Computed values

When an ordered monolayer of the sulfonic acid C4H10O3S (R-SO3H → RSO3* + ½ H2, R = butyl) on bare RuAl(110) (3.19 molecules per nm², 2 per cell) is calculated with optB88-vdW on rev-vdW-DF2 geometries (remark: this kind of calculation missed its lab check; r2SCAN+rVV10's magnetism here may be an artefact; such changes were mostly too negative; noisy by about 0.05 eV), the work function shift relative to the uncoated surface is -2.01 eV.

We ran r²SCAN on an O atom (bonded to 1 In and 3 Zn; to 1 In and 2 Zn without the defect; 3.95 Å from the defect) at an O vacancy (charge +2; the missing O was bonded to 1 In and 2 Zn; nearest metals Zn at 2.1 Å, Zn at 2.1 Å, In at 2.5 Å, In at 3.4 Å and Zn at 3.5 Å) in amorphous In-Zn-O with In:Zn = 1:1 (remark: such values missed their lab check; a learned potential made the glass) and found that its electric quadrupole coupling constant C_Q of the O-17 nucleus is 2.27 MHz and its η (EFG) is 0.37.

We ran r2SCAN+rVV10 on r2SCAN geometries on the recoil ejection of O from the surface of aminated m-HfO2(001) bearing 3.8 μ-NH2 and 3.8 μ-OH per nm² (kick along the outward normal to the O atom, which has 3 O-Hf bonds to the surface and lies 2.63 Å below the highest atom, 1.06 nm² cell at 0 K) (remark: not checked against measurements) and found that its frozen-geometry removal energy E_rem of neutral O is 9.99 eV.

When an O atom (in CHO; bonded to C, and to Ge of the surface) of reacted CO (turned into CHO2 (with OH from the slab, on Ge)) on Ge(100)-(2×1), with one OH and one H on each dimer, and every OH on the same side of the row (coverage 0.78 per nm²) is calculated with HSE06 ΔSCF on r2SCAN+rVV10 geometries (remark: other products may be lower), the binding energy E_b of the oxygen 1s level with respect to the vacuum level of the surface without adsorbates (calibrated to one measured line) is 537.12 eV.

When the first transition state in the aqueous oxidation of the Si-P bond of SiH2(OH)-PH2 (a cluster model of phosphorus-doped silicon) by H2O2 with NH3 (3 further explicit waters, etchant at 1 mol/L, its parts already together, multistep oxidation; at this point: Si-O forms) is calculated with ωB97M-V/SMD//B3LYP-D4, the Si-P Wiberg bond order (bond to the leaving group) is 0.93, the partial charge on the central Si from IAO population analysis is 1.01 e, the intrinsic atomic orbital (IAO) charge of the departing phosphorus is -0.20 e and the Wiberg bond index of the forming Si–O bond is 0.16.

When a polar Pca2_1 Hf0.5Zr0.5O2(001) slab between the Ti faces of two TiN(111) electrodes shorted together (8 cation planes thick, ordered alloy, rock-salt TiN strained to fit the film, abrupt single-domain model, polarization counted from cubic fluorite, with Hf in place of all the outermost cations at its top interface, at the top electrode) is calculated with PBEsol with a finer k-mesh on r2SCAN+rVV10 geometries (remark: the same calculation in r2SCAN+rVV10 missed its lab check; includes any change in the interface's bonding), the switching-induced shift of the electron injection barrier (P away from minus toward the electrode) is -0.17 eV.

We ran rev-vdW-DF2 on the band of the antisymmetric Sn-H stretch of SnH3 bonded to Ge (one mode per cell) at the reacting site after the step SnH4(g) → SnH3* + H* (at neighbouring atoms of two dimers in one row (bare Ge and bare Ge)) on clean Si(001)-(2×1) surface (2.4 nm² cell) (remark: the product may have lower forms) and found that its harmonic vibrational wavenumber ν̃ is 1858 cm^-1.

When the reaction Co(EtCp)2(g) + 14 O2(g) → Co(s) + 14 CO2(g) + 9 H2(g) is calculated with rev-vdW-DF2 (remark: this method missed its lab check, putting depositions too far uphill), the reaction energy from total electronic energies is -54.68 eV, the free energy of reaction, ΔG_r, at 200 °C and a partial pressure of 1 bar for each gas is -60.09 eV, the free energy of reaction, ΔG_r, at 300 °C and a partial pressure of 1 bar for each gas is -60.96 eV and the free energy of reaction, ΔG_r, at 400 °C and a partial pressure of 1 bar for each gas is -61.86 eV.

When S diffusion along the Σ7 (321)[-111] symmetric tilt grain boundary in fcc Cu is calculated with PBEsol (remark: the same calculation in r2SCAN missed its lab check), the E_m of the substitutional S–Cu vacancy pair along [-111] is 1.04 eV and the E_m of the substitutional S–Cu vacancy pair along [1-45] is 1.04 eV.

When Sc replacing Y in cubic O3Y2 (charge +1, spin 1/2, on the Y site with 6 O at a mean 2.28 Å, about C1 symmetry, nucleus: Y with 6 O at 2.16 to 2.64 Å, 2.64 Å from the atom with the most spin) is calculated with DD-PBE0 on HSE06 geometries (remark: the isotropic part lacks core polarization), the ⁸⁹Y Fermi contact coupling a_iso is 8.82 MHz and the anisotropic ⁸⁹Y hyperfine parameter b (A∥ = a + 2b) is -1.81 MHz.

When a B adatom on bare NiAl(110) is calculated with transition-state theory on RPBE with r2SCAN+rVV10's prefactor (remark: the same calculation in r2SCAN+rVV10 missed its lab check on barriers), the single-path hopping rate in the most favorable direction at 25 °C is 2.1e-10 s⁻¹, the single-path hopping rate in the most favorable direction at 100 °C is 8.1e-06 s⁻¹, the single-path hopping rate in the most favorable direction at 250 °C is 1.4 s⁻¹ and the single-path hopping rate in the most favorable direction at 400 °C is 1100 s⁻¹.

We ran r2SCAN+rVV10 on Al-V co-doped Pbcn HfO2 (9.38 cat.% Al, 9.38 cat.% V) (stress-free, one quasi-random Hf26Al3V3O64 cell) and found that its volume per cation site is 34.80 Å³.

We ran one-shot HSE06 on r2SCAN+rVV10 orbitals and geometries on a free-standing (-111) slab of monoclinic (P21/c) ZrO2 with 6 cation layers (with 2 H2O taken up on each face, doped with 1 La for Zr and 1 interstitial H per 44 Å² cell, dopants in the second cation layer) (remark: the same calculation in r2SCAN+rVV10 missed its lab check) and found that its segregation energy E_seg relative to the centre of the film (negative if favourable) is -0.217 eV per La.

We ran harmonic transition-state theory on rev-vdW-DF2 on the reaction CH3CH2OH* + F* → CH3CH2O* + HF* on Rh(111) precovered with 9.9 F per nm² (1.01 nm² cell) (remark: this method missed its lab check on clean surfaces' barriers) and found that its log10 of the forward rate coefficient in s⁻¹ per surface site at 200 °C, for unit coverages of the reactants is 6.1, its log10 of the forward rate coefficient in s⁻¹ per surface site at 300 °C, for unit coverages of the reactants is 7.3 and its log10 of the forward rate coefficient in s⁻¹ per surface site at 400 °C, for unit coverages of the reactants is 8.1.

When the band of the antisymmetric Si-N stretch of NH bonded to two Si (the higher in wavenumber of 2 such; one mode per cell) at the reacting site after the step N-H* + Si(nPr)Cl3 → N-Si(nPr)Cl2* + HCl on β-Si3N4(0001) surface terminated with 6.0 NH2 and 6.0 NH per nm² (1.5 nm² cell) is calculated with r2SCAN+rVV10 (remark: not checked against measurements; the product may have lower forms), the IR intensity per cell with the field normal to the surface is 120 km/mol.

We ran ωB97M(2) with measured sublimation enthalpies and rev-vdW-DF2's formation energy of the solid on the reaction Mo(N(CH3)2)4(g) + 2 SiH3CH3(g) → MoSi2(s) + 4 CH3NCH2(g) + 5 H2(g) + 2 CH3(g) (remark: the same calculation in ωB97M-V missed its lab check) and found that its ΔH_r at 298 K is 4.83 eV.

We ran rev-vdW-DF2 on Al(CH3)Cp adsorbed on Al/Cu-terminated η2-CuAl(001) (axes b < c < a) and found that its shortest Al-Cu distance (adsorbate Al, surface Cu) is 2.38 Å, its shortest Al(adsorbate)–Al(surface) bond length is 2.78 Å, its shortest C-Al distance (adsorbate C, surface Al) is 2.03 Å, its length of the longest Al-C bond within the adsorbed species is 2.46 Å and its largest C-C bond length inside the adsorbate is 1.56 Å.

We ran CCSD(T)//ωB97X-D3(BJ) on the gas-phase reaction CuCl(C5H5N) → CuCl + C5H5N (py: pyridine) (remark: not checked against measurements) and found that its bond dissociation energy at 0 K is 2.16 eV.

We ran r2SCAN ΔSCF on r2SCAN+rVV10 geometries on a C atom (bonded to 3 H and Si; one of 3 alike) of intact adsorbed SiHMe3 on (-111)-oriented monoclinic ZrO2 after surface hydroxylation (4.5 × 10¹⁴ OH/cm² in bridging sites) (coverage 0.75 per nm²) (remark: its lab check passed, but had no case like this) and found that its binding energy E_b of the carbon 1s level with respect to the vacuum level of the surface without adsorbates (calibrated to one measured line) is 289.35 eV.

When the etch step CHF3(g) → CHF2 (on 1 S) + F (on 1 Zn) (CHF3 breaking its C-F bond) on bare ZnS(110) of the F4̄3m zinc-blende polymorph (1.22 nm² cell) is calculated with RPBE//r2SCAN+rVV10 (remark: not checked against measurements), the adsorption energy E_ads prior to reaction, with negative values for exothermic adsorption is 0.14 eV and the ΔE_rxn (separated reactants → product) is 0.93 eV.

When Cl adsorbed on the Si-terminated (112) surface of tetragonal WSi2 with 2.4 preadsorbed O atoms per nm² (1.24 nm² cell) is calculated with RPBE//rev-vdW-DF2 (remark: the same calculation in rev-vdW-DF2 missed its lab check on clean surfaces; the surface itself rearranges; the layer has a lower arrangement that the search missed), the E_ads (negative if bound) is -3.50 eV and the change in adsorbate binding energy from the clean surface (positive = weakened, negative = strengthened) is -0.01 eV.

When antisite disorder in Co2Si (space group Pnma) (long-range order parameter 0.91, where 1 is ordered and 0 random, begun with parallel moments) is calculated with PBEsol, the calculated density is 7.83 g cm⁻³ and the volume change relative to the perfect crystal with the same number of lattice sites (uncertainty at least 0.5 percentage points) is 0.9 %.

When a freestanding 0.67 nm thick membrane with (101) surface orientation, made of tetragonal Al3Os2 (space group I4/mmm) (11 atomic layers, both faces Al-terminated and cut 0.59 Å above the next Al layer) is calculated with PBEsol on rescaled r2SCAN geometries (remark: not checked against measurements), the E − E_bulk per atom (0 K, μ of excess atoms set to that of metallic Al) is 0.481 eV per atom and the excess energy normalised by nominal surface area (T = 0 K, extra atoms referred to aluminum metal) is 1.89 J m⁻².

When S on O's site next to a vacancy of O in alpha-quartz SiO2 (space group P3221) (charge +1, spin 1/2, about C1 symmetry, nucleus: O with 2 Si at 1.61 to 1.63 Å, 1.63 Å from the atom with the most spin) is calculated with r2SCAN on HSE06 geometries (remark: this charge is never the stable one), the ¹⁷O C_Q is -4.59 MHz and the N↑ − N↓ in the atom's Voronoi cell is 0.068 electrons.